Simulation summary

Formula; System; Method; Remark; Fragmentation energy at 0 K [eV]
the gas-phase dissociation V(SH)4⁻ → V(SH)3⁻ + SH; -; ωB97M-V//ωB97X-D3(BJ); "not checked against measurements; unsure, as CCSD(T) disagrees"; 2.99
gas-phase reaction AsOCl2⁻ → AsCl2⁻ + O; -; ωB97M-V//ωB97X-D3(BJ); "not checked against measurements; a ground state's spin is unsure"; 5.68
the gas-phase dissociation SiBr(OMe)⁺ → SiBr⁺ + OCH3; -; ωB97M-V//ωB97X-D3(BJ); not checked against measurements; 2.88
reaction SnClI⁺(g) → SnI(g) + Cl⁺(g); -; ωB97M-V//ωB97X-D3(BJ); not checked against measurements; 7.62
gas-phase dissociation BCl(OMe)⁺ → BCl⁺ + OCH3; -; ωB97M-V//ωB97X-D3(BJ); not checked against measurements; 7.49
F⁻ + Zn(NH2) dissociation channel of isolated ZnF(NH2)⁻; -; ωB97M-V//ωB97X-D3(BJ); not checked against measurements; 2.30
gas-phase dissociation Se(OMe)⁺ → Se⁺ + OCH3; -; ωB97M-V//ωB97X-D3(BJ); not checked against measurements; 3.31
fragmentation of gaseous SiHCl2⁺ to SiCl2⁺ and a neutral H atom; -; ωB97M-V//ωB97X-D3(BJ); not checked against measurements; 3.78
gas-phase dissociation InCl2(dmae)⁺ (rearranged) → InCl2 + dmae⁺ (rearranged); dmae: 2-dimethylaminoethoxo; ωB97M-V//ωB97X-D3(BJ); not checked against measurements; 0.26
the gas-phase dissociation Ti(NH2)4⁺ → Ti(NH2)3⁺ + NH2; -; ωB97M-V//ωB97X-D3(BJ); not checked against measurements; 1.89
bond cleavage in isolated GaCl2(NC4H8)⁻ giving GaCl2⁻ + NC4H8; ligand: pyrrolidino; ωB97M-V//ωB97X-D3(BJ); not checked against measurements; 1.17
gas-phase reaction WOCl3⁻ → WOCl2⁻ + Cl; -; ωB97M-V//ωB97X-D3(BJ); not checked against measurements; 4.25
reaction SiClBrI⁺(g) → SiBrI(g) + Cl⁺(g); -; ωB97M-V//ωB97X-D3(BJ); not checked against measurements; 8.33
the gas-phase dissociation PtF3⁺ → PtF2 + F⁺; -; ωB97M-V//ωB97X-D3(BJ); "not checked against measurements; a ground state's spin is unsure"; 7.95
gas-phase reaction RhH(OAc)2⁻ → Rh(OAc)2⁻ + H; -; ωB97M-V//ωB97X-D3(BJ); not checked against measurements; 2.44
the gas-phase dissociation WCl5⁻ → WCl4 + Cl⁻; -; ωB97M-V//ωB97X-D3(BJ); not checked against measurements; 2.64
gas-phase dissociation VCl3(SMe)⁻ → VCl3 + SMe⁻; -; ωB97M-V//ωB97X-D3(BJ); "not checked against measurements; far from the other functionals"; 3.91
reaction LaCl2(SH)⁺(g) → LaCl(SH)(g) + Cl⁺(g); -; ωB97M-V//ωB97X-D3(BJ); not checked against measurements; 9.48
NH2⁻ loss from Sb(NH2)2⁻ to form Sb(NH2) in the gas phase; -; ωB97M-V//ωB97X-D3(BJ); "not checked against measurements; a ground state's spin is unsure"; 2.86
the gas-phase dissociation Zr(SH)⁻ (rearranged) → Zr⁻ + SH; -; ωB97M-V//ωB97X-D3(BJ); "not checked against measurements; spin-contaminated; an atom's spin-orbit lowering may be too small"; 5.79
gas-phase dissociation AsH2(NEtMe)⁺ → AsH(NEtMe)⁺ + H; -; ωB97M-V//ωB97X-D3(BJ); "not checked against measurements; the ion is at best metastable"; 1.82
gas-phase dissociation WO2Me⁻ → WO2 + CH3⁻; -; ωB97M-V//ωB97X-D3(BJ); "not checked against measurements; spin-contaminated"; 5.36
gas-phase dissociation GaCl2(NMe2)⁻ → GaCl2 + NMe2⁻; -; ωB97M-V//ωB97X-D3(BJ); not checked against measurements; 3.85
gas-phase dissociation ZnMe(OSiMe3)⁻ → ZnMe + OSiMe3⁻; -; ωB97M-V//ωB97X-D3(BJ); "not checked against measurements; the ion is at best metastable"; 1.63
gas-phase reaction WF4Cl⁻ → WF3Cl⁻ + F; -; ωB97M-V//ωB97X-D3(BJ); not checked against measurements; 5.08
the gas-phase dissociation SnOF2⁺ → SnOF + F⁺; -; ωB97M-V//ωB97X-D3(BJ); not checked against measurements; 10.32
F⁺ loss from the rearranged gas-phase TaHF4⁺ ion to give TaHF3; -; ωB97M-V//ωB97X-D3(BJ); not checked against measurements; 13.32
reaction C4H2⁺(g) → CHCCC(g) + H⁺(g); parent molecule: butadiyne; ωB97M-V//ωB97X-D3(BJ); not checked against measurements; 9.07
gas-phase dissociation AlH2(tBu)⁻ → AlH2 + tBu⁻; -; ωB97M-V//ωB97X-D3(BJ); not checked against measurements; 3.37
the gas-phase dissociation InMe(NEt2)⁺ → InMe⁺ + NEt2; -; ωB97M-V//ωB97X-D3(BJ); not checked against measurements; 2.76
gas-phase dissociation ZrEtCl2⁻ (rearranged) → ZrEtCl + Cl⁻; -; ωB97M-V//ωB97X-D3(BJ); "not checked against measurements; a ground state's spin is unsure"; 2.81
reaction SbOF3⁺(g) → SbF3(g) + O⁺(g); -; ωB97M-V//ωB97X-D3(BJ); not checked against measurements; 4.03